Computed values

- uncovered amorphous InGaZnO4 surface, recoil ejection of O from the surface, O launched straight out along the surface normal, E_recoil = 8.014 eV, 1×O-Zn + 2×O-Ga bonds, 0.90 Å under the highest atom, A = 1.16 nm², T = 0 K, one run: r2SCAN molecular dynamics (remark: a learned potential made the glass) out-of-plane kinetic energy of the oxygen atom at 5.57 fs 7.11 eV, out-of-plane kinetic energy of the oxygen atom at 11.88 fs 4.58 eV, out-of-plane kinetic energy of the oxygen atom at 18.79 fs 2.20 eV, out-of-plane kinetic energy of the oxygen atom at 31.23 fs 1.09 eV, out-of-plane kinetic energy of the oxygen atom at 47.81 fs 0.63 eV, out-of-plane kinetic energy of the oxygen atom at 68.81 fs 0.45 eV